Relaxed structures from a DFT study of Ir on In's site in InAlP2 (P-4m2)

They can include metastable forms and reference structures, such as a clean host or a free molecule. Learned potentials proposed many of the starting structures, and made any amorphous part.

A periodic cell (Al12In11IrP24), relaxed in r2SCAN:
48
Lattice="-4.0164 -8.0328 -5.6938 4.0164 -8.0328 5.6938 -8.0328 4.0164 5.6938" pbc="T T T"
P -4.01 -6.258 -4.171
Al -2.018 -9.996 -2.821
Al -6.019 -6.059 -2.824
Al -2.012 -6.056 -2.814
P -1.992 -12.052 -1.565
P -2.032 -4.012 -1.553
P -6.036 -8.029 -1.505
P -2.008 -8.032 -1.483
P -6.069 -4.034 -1.544
Ir -0.013 -16.047 0.007
In -3.987 -12.061 0.004
In -8.171 -4.021 -0.037
In -4.043 -4.011 0.014
In -0.01 -3.898 0.018
In -4.03 -8.049 0.055
P -8.066 -6.009 1.547
P -8.064 -2.017 1.531
P 0.006 -1.749 1.5
P -4.016 -10.077 1.592
P 0.017 -10.084 1.554
P -4.01 -6.021 1.576
P 0.032 -5.986 1.553
P -4.009 -1.993 1.559
Al -6.078 -10.064 2.827
Al -6.044 -6.028 2.834
Al -1.978 -6.022 2.846
Al -6.048 -2.002 2.823
Al -1.988 -10.06 2.856
Al -1.995 -1.957 2.854
P -6.025 -8.053 4.116
P -1.928 -8.039 4.134
P -6.034 -4.015 4.114
P -1.96 -3.998 4.11
P -6.064 0.015 4.112
P -6.294 -12.066 4.171
P 2.254 -8.043 4.171
In -3.987 -8.061 5.646
In -4.002 -4.007 5.63
In -8.011 -8.144 5.709
In 0.133 -8.031 5.679
In -8.005 -4.018 5.718
In -4.066 0.03 5.677
P -4.019 -6.032 7.162
P -4.019 -2.002 7.182
P 0.008 -6.026 7.26
Al -5.976 -6.032 8.517
Al -2.058 -6.02 8.497
Al -5.972 -2.013 8.525

A periodic cell (Al12In11IrP24, atomic moments summing to 1.2 μB), relaxed in r2SCAN:
48
Lattice="-4.0164 -8.0328 -5.6938 4.0164 -8.0328 5.6938 -8.0328 4.0164 5.6938" pbc="T T T"
Al -6.026 -6.068 -2.87
P -2.012 -12.034 -1.578
P -6.022 -4.044 -1.583
P -2.025 -4.032 -1.577
P -6.039 -8.037 -1.533
P -2.008 -8.035 -1.53
In -4.005 -12.05 -0.003
In -4.027 -8.041 0.021
In -8.059 -4.026 -0.032
In -4.026 -4.019 -0.004
In -0.006 -3.944 -0.008
P -0.003 -14.282 1.453
P -8.029 -6.016 1.545
P -8.029 -2.021 1.534
P -4.03 -2.006 1.544
P -0.015 -1.779 1.455
P -4.024 -10.059 1.572
P 0.012 -10.064 1.557
P -4.012 -6.021 1.557
P 0.022 -5.997 1.558
Al -2.003 -10.052 2.846
Al -10.044 -5.984 2.819
Al -6.025 -6.028 2.847
Al -1.996 -6.02 2.843
Al -10.041 -2.049 2.819
Al -6.034 -2.007 2.844
Al -2.015 -1.968 2.823
Al -6.044 -10.063 2.87
P -6.016 -8.041 4.138
P -1.989 -8.034 4.128
P -6.019 -4.017 4.135
P -1.981 -3.996 4.109
P -6.032 0.009 4.133
P -6.17 -12.049 4.247
P 2.138 -8.036 4.249
In -8.026 -8.1 5.689
In -4.001 -8.037 5.69
In 0.027 -8.027 5.692
In -8.017 -4.015 5.7
In -3.997 -4.004 5.669
In -4.036 0.004 5.702
P -4.015 -6.014 7.226
P -4.01 -2.011 7.24
P -0.018 -6.016 7.253
Al -6 -6.014 8.554
Al -2.037 -6 8.557
Al -5.993 -2.023 8.56
Ir -4.024 -4.017 11.373

A periodic cell (Al12In11IrP24, charge +2), relaxed in r2SCAN:
48
Lattice="-4.0164 -8.0328 -5.6938 4.0164 -8.0328 5.6938 -8.0328 4.0164 5.6938" pbc="T T T"
Al -6.075 -6.078 -2.871
P -2.028 -11.999 -1.569
P -6.024 -8.045 -1.561
P -6.044 -4.054 -1.598
P -2.054 -4.068 -1.585
P -2.025 -8.044 -1.54
In -4.025 -12.024 0.003
In -4.037 -8.049 0.029
In -8.018 -4.038 0.022
In -4.048 -4.043 -0.008
P -0.022 -14.221 1.374
P -0.01 -1.839 1.367
P -8.01 -6.042 1.542
P -8.022 -2.014 1.526
P -4.035 -2.027 1.526
P -4.039 -10.062 1.6
P 0.014 -10.04 1.59
P -3.997 -6.03 1.552
P 0.039 -6.018 1.581
Al -10.009 -5.974 2.808
Al -5.997 -6.015 2.841
Al -1.989 -6.007 2.843
Al -10.019 -2.073 2.806
Al -6.027 -2.032 2.841
Al -2.046 -1.97 2.811
Al -6.064 -10 2.877
Al -2.012 -10.045 2.858
P -1.959 -8.02 4.126
P -6.018 -4.022 4.138
P -1.975 -3.982 4.099
P -6.017 -0.026 4.131
P -5.991 -8.009 4.151
P -6.221 -12.051 4.301
P 2.177 -8.024 4.295
In -8.017 -7.995 5.643
In -8.041 -0.035 5.629
In -3.974 -8.03 5.691
Ir 4.003 -8.031 5.689
In -8.016 -4.016 5.686
In -3.995 -3.997 5.661
In -4.016 -0.007 5.685
In -0.015 -8.018 5.755
P -4.016 -6.009 7.229
P -4.001 -2.008 7.243
P -0.054 -5.986 7.267
Al -5.981 -6.068 8.547
Al -2.075 -6.058 8.568
Al -5.966 -1.957 8.553

A periodic cell (Al12In11IrP24, charge -2), relaxed in r2SCAN:
48
Lattice="-4.0164 -8.0328 -5.6938 4.0164 -8.0328 5.6938 -8.0328 4.0164 5.6938" pbc="T T T"
P -3.897 -6.295 -4.23
Al -2.099 -9.986 -2.876
Al -5.925 -6.106 -2.911
P -1.991 -12.069 -1.594
P -6.013 -4.071 -1.594
P -6.047 -8.053 -1.52
P -1.997 -8.006 -1.534
P -2.006 -4.004 -1.542
In -8.127 -3.972 -0.096
In -8.074 -7.987 0.01
In -4.013 -8.035 -0.003
In 0 -8.04 0.025
In -4.029 -4.006 -0.002
In -0.036 -3.865 0.083
P -3.984 -10.059 1.524
P 0.003 -10.103 1.51
P -8.084 -5.961 1.537
P -8.029 -1.992 1.531
P -0.117 -1.748 1.527
P -4.027 -6.022 1.559
P 0.027 -6.012 1.571
P -4.038 -2.007 1.579
Al -1.983 -10.08 2.827
Al -6 -10.048 2.817
Al -1.998 -6.057 2.85
Al -6.066 -5.997 2.832
Al -10.037 -1.991 2.835
Al 1.99 -10.026 2.862
Al -6.052 -1.957 2.853
Al -2.02 -2.033 2.87
P -1.974 -8.069 4.134
P -6.024 -8.021 4.099
P -6.034 -3.987 4.136
P -6.22 -11.936 4.191
P 2.207 -8.122 4.226
P -2 -4.059 4.153
P -6.073 0.063 4.154
In -8.006 -8.191 5.709
In 0.114 -8.064 5.657
In -4.008 -8.017 5.666
In 0.043 -4.061 5.686
In -4.016 -4.013 5.691
Ir -8.015 3.98 5.683
P -4.033 -6.019 7.232
P -4.01 -1.991 7.219
P 0.016 -6.05 7.264
Al -2.041 -5.92 8.571
Al -5.976 -2.104 8.589

A periodic cell (Al12In11IrP24, charge -2, atomic moments summing to 1.2 μB), relaxed in r2SCAN:
48
Lattice="-4.0164 -8.0328 -5.6938 4.0164 -8.0328 5.6938 -8.0328 4.0164 5.6938" pbc="T T T"
Al -2.066 -10.03 -2.863
Al -5.965 -6.035 -2.872
Al -2.062 -6.029 -2.866
P -1.985 -12.064 -1.569
P -6.039 -4.022 -1.552
P -2.003 -4.001 -1.559
P -6.035 -8.028 -1.535
P -2.008 -8.03 -1.536
In -8.154 -4.012 -0.073
In -3.98 -12.076 -0.003
In -4.02 -8.044 0.011
In 0 -8.032 0.013
Ir -12.023 -4.023 0.006
In -4.017 -3.996 -0.004
In 0.004 -12.16 0.053
In -0.009 -3.902 0.058
P 0.002 -14.264 1.48
P -8.068 -6.002 1.539
P -8.06 -2.02 1.539
P -0.006 -1.8 1.494
P -4.011 -10.061 1.559
P 0.018 -10.054 1.553
P -4.02 -6.02 1.558
P 0.01 -6.01 1.554
P -4.007 -1.989 1.563
Al -1.99 -10.051 2.843
Al -6.055 -6.033 2.831
Al -1.995 -6.037 2.849
Al -6.043 -1.991 2.828
Al -1.957 -1.987 2.829
Al -6.047 -10.098 2.856
Al 2.026 -6.083 2.878
P -6.044 -8.05 4.12
P -1.976 -8.043 4.146
P -6.033 -4.015 4.12
P -1.986 -4.018 4.129
P -6.058 0.02 4.127
P -6.234 -12.056 4.18
P 2.233 -8.032 4.223
In 0.131 -8.03 5.647
In -4.018 -8.045 5.671
In -4.009 -4.013 5.672
In -4.047 0.016 5.684
P -4.019 -6.028 7.211
P -4.024 -2.004 7.219
P 0.02 -6.04 7.255
Al -2.02 -5.977 8.538
Al -5.998 -5.969 8.573

A periodic cell (Al12In11IrP24, charge -4), relaxed in r2SCAN:
48
Lattice="-4.0164 -8.0328 -5.6938 4.0164 -8.0328 5.6938 -8.0328 4.0164 5.6938" pbc="T T T"
Al -2.098 -10.039 -2.887
Al -5.929 -5.992 -2.902
Al -2.087 -5.987 -2.889
P -1.982 -12.062 -1.563
P -6.019 -8.011 -1.556
P -2.007 -8.013 -1.568
P -1.969 -3.969 -1.551
P -6.008 -3.994 -1.547
In -8.154 -4.006 -0.1
In -3.981 -12.073 0
In -8.034 -8.029 0
In -4.006 -8.042 -0.012
In -0.021 -8.013 0.009
Ir -12.001 -3.987 0.015
In -3.988 -3.976 -0.011
In -0.018 -12.146 0.1
In -0.006 -3.873 0.109
P 0.011 -14.241 1.468
P -8.066 -5.997 1.541
P -8.058 -2.021 1.547
P 0.006 -1.764 1.464
P -4.023 -10.045 1.557
P 0.011 -10.008 1.566
P -4.034 -6.014 1.55
P -0.016 -6.014 1.564
P -4 -1.968 1.559
Al -2.001 -10.026 2.849
Al -6.063 -6.039 2.841
Al -6.034 -1.982 2.83
Al -1.917 -1.984 2.792
Al -6.048 -10.135 2.906
Al 2.008 -9.919 2.936
Al 1.991 -6.115 2.928
Al -2.018 -6.036 2.858
P -6.068 -8.051 4.137
P -6.026 -4.012 4.136
P -2.001 -4.013 4.137
P -6.237 -12.064 4.227
P -2.029 -8.029 4.165
P -6.047 0.015 4.15
P 2.266 -8.011 4.28
In 0.138 -8.008 5.603
In -4.053 -8.024 5.707
In -4 -4.026 5.71
P -4.023 -6.021 7.27
P 0.027 -6.039 7.254
P -4.038 -2.011 7.251
Al -1.984 -5.951 8.589

A periodic cell (Al12In11IrP24, charge -3, atomic moments summing to 0.6 μB), relaxed in r2SCAN:
48
Lattice="-4.0164 -8.0328 -5.6938 4.0164 -8.0328 5.6938 -8.0328 4.0164 5.6938" pbc="T T T"
Al -2.083 -10.023 -2.882
Al -5.935 -6.043 -2.903
Al -2.061 -6.011 -2.889
P -1.987 -12.067 -1.578
P -1.998 -8.017 -1.553
P -5.994 -4.026 -1.572
P -1.986 -3.987 -1.564
P -6.032 -8.03 -1.54
In -8.115 -3.997 -0.1
In -8.051 -8.013 0.004
In -4.008 -8.043 -0.008
In -0.006 -8.024 0.014
In -3.996 -3.988 -0.009
In -0.003 -12.186 0.065
In -0.014 -3.863 0.079
P 0.033 -14.307 1.459
P -4.007 -10.056 1.545
P 0.011 -10.055 1.536
P -8.064 -5.985 1.538
P -4.028 -6.019 1.549
P -8.047 -2.012 1.536
P -0.02 -1.754 1.49
P -0.002 -6 1.553
P -4.011 -1.984 1.565
Al -1.99 -10.05 2.836
Al -6.059 -6.025 2.837
Al -2.009 -6.043 2.849
Al -6.041 -1.973 2.834
Al -1.951 -1.996 2.817
Al -6.03 -10.109 2.867
Al 2.006 -9.958 2.899
Al 2.008 -6.109 2.901
P -6.052 -8.046 4.12
P -2.015 -8.045 4.146
P -6.027 -4.003 4.13
P -1.997 -4.027 4.134
P -6.051 0.035 4.143
P -6.196 -12.025 4.215
P 2.195 -8.04 4.248
In 0.106 -8.028 5.632
In -4.039 -8.02 5.688
In -4.005 -4.013 5.692
In 0.037 -4.049 5.687
P -4.023 -6.011 7.247
P -4.029 -2.005 7.237
P 0.021 -6.042 7.255
Al -2.005 -5.937 8.573
Ir -3.996 -4.032 11.364

A periodic cell (Al12In11IrP24, charge -1, atomic moments summing to 0.6 μB), relaxed in r2SCAN:
48
Lattice="-4.0164 -8.0328 -5.6938 4.0164 -8.0328 5.6938 -8.0328 4.0164 5.6938" pbc="T T T"
P -3.97 -6.288 -4.193
Al -5.98 -6.082 -2.861
Al -2.047 -10.004 -2.844
Al -2.011 -6.047 -2.841
P -1.994 -12.071 -1.58
P -6.03 -4.052 -1.567
P -2.018 -4.014 -1.559
P -6.045 -8.043 -1.509
P -2 -8.029 -1.506
In -8.135 -4.01 -0.068
In -4.022 -8.046 0.026
In 0.017 -8.043 0.025
In -4.027 -4.012 0.006
In -0.02 -3.884 0.042
Ir -0.008 -0.013 0.003
P 0.012 -10.101 1.532
P -8.07 -5.995 1.543
P -8.045 -2.017 1.531
P -0.038 -1.751 1.52
P -4.002 -10.071 1.558
P -4.02 -6.026 1.567
P 0.024 -5.997 1.553
P -4.021 -2.003 1.57
Al -6.038 -10.076 2.829
Al -1.986 -10.073 2.841
Al -6.054 -6.024 2.836
Al -1.99 -6.042 2.846
Al -6.049 -1.987 2.838
Al -2.001 -1.989 2.858
P -6.024 -8.05 4.109
P -1.961 -8.056 4.132
P -6.031 -4.009 4.124
P -1.979 -4.027 4.125
P -6.064 0.034 4.131
P -6.233 -12.017 4.191
P 2.201 -8.079 4.201
In -8.012 -8.176 5.708
In -4.001 -8.047 5.661
In 0.109 -8.049 5.667
In -4.006 -4.015 5.66
In 0.033 -4.048 5.692
In -4.062 0.026 5.695
P -4.018 -6.029 7.199
P -4.015 -2.007 7.207
P 0.012 -6.043 7.258
Al -6.004 -6.017 8.534
Al -2.039 -5.972 8.537
Al -5.984 -2.067 8.553

A periodic cell (Al12In11IrP24, charge -1, atomic moments summing to 1.8 μB), relaxed in r2SCAN:
48
Lattice="-4.0164 -8.0328 -5.6938 4.0164 -8.0328 5.6938 -8.0328 4.0164 5.6938" pbc="T T T"
Ir -4.015 -8.033 -5.692
Al -2.045 -10.027 -2.897
Al -5.993 -6.042 -2.892
Al -2.048 -6.043 -2.895
P -2.004 -12.034 -1.57
P -6.026 -8.038 -1.563
P -2.014 -8.038 -1.559
P -6.028 -4.031 -1.574
P -2.014 -4.03 -1.573
In -4.001 -12.058 -0.001
In 0.003 -12.085 0.021
In -4.023 -8.045 0.002
In -8.081 -4.022 -0.043
In -4.018 -4.012 -0.012
In -0.006 -3.978 0.016
P -0.008 -14.202 1.431
P -0.005 -1.862 1.43
P -8.037 -6.02 1.538
P -4.012 -6.024 1.549
P -8.038 -2.02 1.54
P -4.018 -2.005 1.545
P -4.026 -10.055 1.569
P 0.013 -10.035 1.567
P 0.019 -6.024 1.564
Al -2.002 -10.042 2.847
Al -6.03 -6.031 2.838
Al -1.996 -6.028 2.845
Al -6.03 -2.008 2.836
Al -1.975 -1.992 2.799
Al -6.044 -10.076 2.889
Al 2.025 -10.004 2.892
Al 2.031 -6.054 2.891
P -6.023 -8.033 4.14
P -1.993 -8.032 4.144
P -6.02 -4.02 4.133
P -1.991 -4.006 4.119
P -6.035 -0.003 4.133
P -6.184 -12.051 4.246
P 2.162 -8.027 4.256
In -4.011 -8.031 5.699
In 0.055 -8.022 5.681
In -8.034 -4.015 5.69
In -4.001 -4.009 5.686
In -4.021 -0.001 5.685
P -4.019 -6.017 7.246
P -4.014 -2.005 7.246
P -0.014 -6.02 7.263
Al -2.03 -5.992 8.579

A periodic cell (Al12In11IrP24, charge +1, atomic moments summing to 0.6 μB), relaxed in r2SCAN:
48
Lattice="-4.0164 -8.0328 -5.6938 4.0164 -8.0328 5.6938 -8.0328 4.0164 5.6938" pbc="T T T"
Al -6.046 -6.071 -2.841
P -2.007 -12.034 -1.565
P -6.063 -4.048 -1.563
P -2.043 -4.043 -1.564
P -6.03 -8.042 -1.528
P -2.016 -8.043 -1.509
In -4.003 -12.048 0.005
In -4.032 -8.053 0.044
In -8.105 -4.034 -0.005
In -4.048 -4.035 0.007
P -0.003 -1.801 1.449
P -0.007 -14.264 1.458
P -8.039 -6.032 1.545
P -8.046 -2.019 1.531
P -4.021 -2.017 1.545
P -4.025 -10.074 1.597
P 0.017 -10.069 1.572
P -4.004 -6.031 1.568
P 0.034 -6.007 1.567
Al -6.07 -10.036 2.847
Al -10.028 -5.984 2.845
Al -6.022 -6.027 2.839
Al -1.983 -6.019 2.847
Al -10.031 -2.06 2.849
Al -6.039 -2.021 2.832
Al -2.022 -1.97 2.84
Al -1.998 -10.06 2.859
P -6.006 -8.039 4.132
P -1.937 -8.036 4.13
P -6.025 -4.023 4.126
P -1.967 -3.997 4.11
P -6.044 -0.009 4.122
P -6.256 -12.064 4.219
P 2.22 -8.041 4.224
In -3.999 -4.007 5.646
In -8.01 -8.081 5.679
In -3.977 -8.052 5.666
In 0.068 -8.033 5.716
Ir 4.009 -8.032 5.694
In -8.01 -4.023 5.703
In -8.042 0.041 5.675
In -4.044 0.008 5.681
P -4.017 -6.028 7.193
P -4.011 -2.008 7.21
P -0.017 -6.013 7.262
Al -5.978 -6.058 8.53
Al -2.063 -6.046 8.526
Al -5.97 -1.99 8.536

A periodic cell (Al24In23IrP48), relaxed in r2SCAN:
96
Lattice="0 8.0328 11.3876 8.0328 -12.0491 0 8.0328 12.0491 0" pbc="T T T"
In 8.035 -8.185 0.03
In 8.033 -4.047 0.004
In 12.063 -4.002 -0.001
Ir 0.017 0.006 0.017
In 8.034 4.062 0
In 8.033 8.194 0.019
P 8.019 -10.296 1.535
P 8.031 -6.096 1.528
P 3.989 -1.988 1.543
P 8.03 -2.012 1.539
P 12.074 -1.989 1.544
P 3.99 1.994 1.545
P 8.031 2.033 1.546
P 12.072 1.996 1.543
P 4.019 6.026 1.538
P 12.046 6.026 1.538
P 8.031 6.106 1.527
P 8.023 10.3 1.518
Al 6.022 -6.036 2.829
Al 10.039 -6.037 2.826
Al 6.009 -1.995 2.826
Al 10.049 -1.994 2.824
Al 6.008 2.015 2.835
Al 10.053 2.017 2.833
Al 6.027 6.044 2.835
Al 10.034 6.044 2.834
Al 1.995 1.956 2.863
Al 14.058 1.958 2.872
Al 6.033 10.091 2.865
Al 10.024 10.093 2.857
P 6.015 -4.015 4.111
P 10.055 -4.016 4.107
P 6.016 0.008 4.133
P 10.051 0.01 4.131
P 2.003 3.998 4.116
P 6.023 4.033 4.134
P 10.045 4.032 4.137
P 14.059 4.001 4.121
P 6.04 8.051 4.128
P 10.023 8.057 4.122
P 2.025 -0.007 4.209
P 14.039 -0.005 4.212
In 8.036 -4.009 5.645
In 4.047 -0.006 5.741
In 8.034 0.028 5.662
In 12.019 0 5.737
In 4.008 4.017 5.693
In 8.033 4.025 5.693
In 12.057 4.018 5.698
In 4.021 8.044 5.676
In 8.032 8.033 5.699
In 12.043 8.044 5.674
In 8.032 12.041 5.736
In 8.032 16.043 5.666
P 8.031 -6.029 7.177
P 8.033 -1.995 7.18
P 8.033 2.014 7.243
P 4.001 6.042 7.242
P 12.065 6.047 7.249
P 4.021 2.018 7.266
P 12.042 2.019 7.268
P 8.031 6.03 7.254
P 3.994 10.022 7.271
P 8.031 10.021 7.273
P 12.072 10.012 7.277
P 8.034 14.066 7.256
Al 6.083 -2.027 8.532
Al 9.986 -2.027 8.524
Al 1.959 6.044 8.513
Al 6.01 6.03 8.545
Al 10.048 6.03 8.546
Al 14.106 6.053 8.519
Al 6.034 2.003 8.557
Al 10.028 2.002 8.559
Al 6.011 10.037 8.558
Al 10.049 10.034 8.56
Al 6.027 14.076 8.557
Al 10.036 14.075 8.56
P 6.045 -0.024 9.835
P 10.024 -0.027 9.835
P 6.024 4.018 9.841
P 10.045 4.018 9.842
P 1.996 4.051 9.834
P 14.071 4.054 9.831
P 6.019 12.057 9.84
P 10.049 12.054 9.84
P 1.75 8.03 9.863
P 5.968 8.032 9.852
P 10.094 8.03 9.856
P 14.333 8.036 9.883
In 4.005 4.031 11.386
In 3.873 8.036 11.354
In 8.029 8.042 11.379
In 12.191 8.035 11.354
In 4.002 12.04 11.386
In 12.067 12.042 11.385

A periodic cell (Al24In23IrP48, charge +2), relaxed in r2SCAN:
96
Lattice="0 8.0328 11.3876 8.0328 -12.0491 0 8.0328 12.0491 0" pbc="T T T"
In 4.001 0.001 0.028
In 8.027 0.009 0.005
In 12.052 0.003 0.033
Ir 16.051 -0.003 0.01
In 4.027 4.029 0.004
In 8.031 4.044 -0.001
In 12.04 4.032 0.004
P 8.03 -10.237 1.405
P 8.034 10.23 1.399
P 8.031 -6.065 1.539
P 4.024 -2.016 1.538
P 8.032 -2.021 1.533
P 12.04 -2.016 1.542
P 4.022 2.015 1.546
P 12.039 2.019 1.546
P 8.031 2.032 1.556
P 4.013 6.026 1.555
P 12.045 6.027 1.558
P 8.027 6.075 1.553
Al 6.023 -6.039 2.834
Al 10.035 -6.039 2.836
Al 6.034 -2.007 2.839
Al 10.025 -2.009 2.842
Al 2.037 1.953 2.834
Al 14.025 1.951 2.833
Al 6.015 6.05 2.846
Al 10.038 6.046 2.846
Al 5.994 10.089 2.827
Al 10.071 10.09 2.825
Al 6.025 2.021 2.86
Al 10.033 2.017 2.86
P 6.02 -4.023 4.122
P 10.042 -4.025 4.126
P 6.017 -0.003 4.14
P 10.041 -0.005 4.14
P 1.981 3.986 4.11
P 6.017 4.045 4.147
P 10.044 4.038 4.147
P 14.08 3.985 4.105
P 6.043 8.071 4.119
P 10.016 8.075 4.113
P 2.009 -0.011 4.173
P 14.048 -0.01 4.172
In 8.029 -4.012 5.666
In 4.045 -0.007 5.727
In 8.03 0.018 5.682
In 12.016 -0.005 5.723
In 3.992 4.017 5.689
In 8.031 4.024 5.696
In 12.067 4.011 5.685
In 4.013 8.05 5.677
In 8.03 8.041 5.695
In 12.047 8.05 5.67
In 8.026 12.046 5.72
In 8.028 16.045 5.68
P 8.029 -6.019 7.216
P 8.031 -2.012 7.225
P 4.009 2.017 7.249
P 8.03 2.009 7.24
P 8.027 6.034 7.244
P 8.03 14.065 7.248
P 12.051 2.016 7.251
P 3.973 6.053 7.262
P 12.079 6.052 7.251
P 3.982 10.016 7.285
P 8.029 10.032 7.257
P 12.075 10.007 7.284
Al 6.024 2.02 8.533
Al 10.034 2.021 8.531
Al 6.008 6.026 8.535
Al 10.043 6.026 8.533
Al 14.101 6.002 8.546
Al 10.035 14.047 8.541
Al 6.023 14.052 8.54
Al 6.076 -1.974 8.558
Al 9.986 -1.981 8.56
Al 1.95 5.996 8.555
Al 6.013 10.047 8.55
Al 10.042 10.045 8.553
P 6.016 0.011 9.842
P 10.052 0.009 9.839
P 2.017 4.009 9.84
P 6.02 4.02 9.826
P 10.042 4.021 9.826
P 14.042 4.018 9.837
P 5.99 8.034 9.831
P 10.068 8.031 9.833
P 6.023 12.053 9.839
P 10.042 12.05 9.841
P 1.79 8.029 9.991
P 14.259 8.039 9.984
In 8.03 16.082 11.344
In 8.037 -0.016 11.35
In 4.029 4.002 11.385
In 8.03 3.999 11.371
In 12.031 4.005 11.386

A periodic cell (Al24In23IrP48, charge -2, atomic moments summing to 1.2 μB), relaxed in r2SCAN:
96
Lattice="0 8.0328 11.3876 8.0328 -12.0491 0 8.0328 12.0491 0" pbc="T T T"
In 4 -4 0.003
In 8.033 -4.033 0.009
In 12.069 -4 0.008
Ir 0.112 -0.028 0.006
In 4.001 4.003 -0.001
In 8.032 4.04 0.004
In 12.067 4.004 0.002
In 8.034 -8.162 0.06
In 8.029 8.163 0.058
P 8.004 -10.266 1.462
P 8.03 -6.053 1.544
P 3.986 -1.986 1.545
P 8.027 -2.005 1.547
P 3.988 1.991 1.546
P 8.028 2.014 1.549
P 12.062 1.992 1.548
P 4.016 6.022 1.547
P 12.047 6.026 1.546
P 8.03 6.055 1.543
P 7.994 10.241 1.493
P 12.063 -1.988 1.551
Al 6.026 -6.024 2.848
Al 10.033 -6.027 2.845
Al 5.999 -2 2.83
Al 10.051 -2 2.833
Al 1.931 1.978 2.802
Al 6 1.999 2.83
Al 10.053 2.008 2.835
Al 14.105 1.993 2.819
Al 6.026 6.022 2.847
Al 10.032 6.029 2.844
Al 6.063 10.055 2.836
Al 9.965 10.067 2.808
P 6.014 -4.008 4.134
P 10.05 -4.012 4.133
P 6.013 0 4.143
P 10.049 0.005 4.143
P 1.996 4.002 4.123
P 6.021 4.006 4.136
P 10.051 4.02 4.145
P 14.056 4.016 4.138
P 6.026 8.026 4.138
P 10.03 8.043 4.126
P 2.01 -0.004 4.153
P 14.057 0.006 4.155
In 8.031 -8.018 5.691
In 8.034 -4.01 5.685
In 4.009 -0.012 5.718
In 8.031 -0.003 5.691
In 12.06 0.007 5.706
In 4.004 4.017 5.686
In 8.033 4.017 5.691
In 12.062 4.038 5.714
In 4.026 8.03 5.697
In 8.031 8.027 5.689
In 12.034 8.038 5.694
In 8.033 12.051 5.698
P 8.031 -6.014 7.235
P 8.034 -2.008 7.235
P 8.033 2.008 7.248
P 4.014 6.021 7.244
P 8.037 6.022 7.25
P 4.019 10.041 7.244
P 8.037 10.035 7.248
P 8.033 14.066 7.248
P 4.014 2.013 7.257
P 12.047 2.019 7.262
P 12.069 6.048 7.275
P 12.07 10.024 7.275
Al 6.018 6.031 8.542
Al 6.023 10.034 8.541
Al 10.046 10.03 8.549
Al 6.061 -2.083 8.601
Al 10.032 -2.051 8.552
Al 6.025 1.994 8.559
Al 10.034 1.997 8.565
Al 10.047 6.037 8.551
Al 1.991 6.078 8.558
Al 14.092 6.108 8.602
Al 6.03 14.08 8.56
Al 10.033 14.079 8.562
P 6.046 -0.02 9.842
P 10.022 -0.019 9.841
P 1.988 4.044 9.845
P 6.022 4.017 9.84
P 10.046 4.019 9.845
P 14.075 4.044 9.843
P 6 8.034 9.841
P 6.022 12.052 9.836
P 10.044 12.051 9.839
P 1.854 8.044 9.854
P 10.069 8.034 9.854
P 14.314 8.038 9.98
In 3.899 8.036 11.333
In 12.18 8.034 11.336
In 8.031 8.038 11.373

A periodic cell (Al24In23IrP48, charge -1, atomic moments summing to 0.6 μB), relaxed in r2SCAN:
96
Lattice="0 8.0328 11.3876 8.0328 -12.0491 0 8.0328 12.0491 0" pbc="T T T"
In 8.051 -8.193 0.035
In 3.999 -3.994 0.003
In 8.029 -4.048 0.013
In 12.057 -4 0.008
Ir 0.119 -0.038 0.008
In 12.07 4.001 0.001
In 8.036 4.059 0.005
In 8.014 8.2 0.041
P 8.048 -10.328 1.483
P 8.034 -6.096 1.533
P 3.98 -1.977 1.542
P 8.017 -2.012 1.547
P 4.01 1.997 1.546
P 8.033 2.025 1.544
P 12.064 1.986 1.545
P 4.017 6.023 1.543
P 12.045 6.027 1.538
P 8.027 6.098 1.534
P 7.96 10.303 1.534
P 12.044 -1.992 1.556
Al 6.024 -6.04 2.834
Al 10.037 -6.04 2.839
Al 5.994 -1.999 2.831
Al 10.033 -2.001 2.837
Al 14.093 1.949 2.824
Al 1.988 1.96 2.833
Al 6.014 2.007 2.839
Al 10.051 2.013 2.835
Al 6.024 6.033 2.844
Al 10.033 6.046 2.837
Al 9.983 10.101 2.83
Al 6.011 10.065 2.87
P 6.012 -4.018 4.118
P 10.043 -4.02 4.124
P 6.015 0.002 4.144
P 10.042 0.008 4.141
P 2.002 3.994 4.125
P 6.026 4.019 4.138
P 10.047 4.029 4.135
P 14.07 3.99 4.114
P 6.024 8.032 4.142
P 10.023 8.063 4.117
P 2.029 0 4.194
P 14.047 0 4.188
In 8.032 -8.028 5.685
In 8.028 -4.009 5.668
In 4.037 -0.012 5.747
In 8.03 0.007 5.688
In 12.038 0.018 5.718
In 4.011 4.017 5.695
In 8.037 4.02 5.693
In 12.065 4.03 5.689
In 4.014 8.033 5.692
In 8.032 8.035 5.694
In 12.035 8.044 5.68
In 8.036 12.053 5.718
P 8.025 -6.014 7.219
P 8.042 -2.008 7.22
P 8.032 2.011 7.248
P 8.035 6.026 7.249
P 4.026 10.044 7.239
P 4.019 2.019 7.271
P 12.043 2.031 7.261
P 4.003 6.031 7.252
P 12.063 6.044 7.252
P 8.045 10.036 7.259
P 12.086 10.012 7.285
P 8.033 14.073 7.257
Al 10.043 -2.022 8.52
Al 6.017 6.031 8.543
Al 10.045 6.037 8.546
Al 1.974 6.086 8.547
Al 6.028 10.038 8.545
Al 6.083 -2.085 8.591
Al 6.032 1.995 8.566
Al 10.032 2.009 8.562
Al 14.081 6.087 8.567
Al 10.055 10.034 8.555
Al 6.026 14.082 8.557
Al 10.032 14.087 8.568
P 6.052 -0.033 9.843
P 10.038 -0.017 9.833
P 6.021 4.016 9.845
P 10.039 4.023 9.847
P 1.983 4.065 9.847
P 14.062 4.05 9.839
P 6.009 8.035 9.841
P 6.028 12.058 9.836
P 10.049 12.059 9.842
P 10.074 8.033 9.853
P 1.873 8.084 9.852
P 14.3 8.011 9.974
In 3.927 8.048 11.341
In 12.162 8.023 11.347
In 8.037 8.038 11.38
In 4.013 12.041 11.386
